Computed values

When Ag3 Au5 Se4 (space group P-1, triclinic) is calculated with a learned potential, the relative energy ΔE of the most stable other search candidate vs. this crystal (both optimised with a machine-learned potential alone) is -31 meV atom⁻¹.